First-principles data

At the r²SCAN level, lanthanum bismuth iron oxide (LaBi$_3$Fe$_4$O$_{12}$) (Pm, monoclinic) shows a largest on-site spin moment of 4.010 μ_B.
According to PBE+U, AgMnSnO4 (Pmc21) has a largest on-site spin moment of 3.920 μ_B.
At the MS2 level, lithium manganese oxide (LiMn$_4$O$_8$) (R$\bar{3}$m, rhombohedral) shows a largest on-site spin moment of 2.573 μ_B.
According to PBE+U, intermetallic Gd$_6$Os$_7$Al$_{16}$ (Fm$\bar{3}$m, cubic) has a largest on-site spin moment of 6.950 μ_B.